beta-Si3N4 (space group #176), tin dopant on a silicon site (Sn_Si), charge -1, spin 1/2, about Cs symmetry, nucleus: N with 2 Si at 1.67 to 1.69 Å and 1 Sn at 2.05 Å, 2.05 Å from the atom with the most spin, mean of 2 alike by HSE06 hybrid DFT (remark: this charge is never the stable one) → principal component of A(¹⁴N) with the smallest absolute value 44.4 MHz, ¹⁴N principal hyperfine coupling constant (middle by magnitude) 44.6 MHz, principal ¹⁴N hyperfine coupling constant of largest magnitude 61.6 MHz, core-polarization correction to the ¹⁴N Fermi-contact hyperfine coupling -4.82 MHz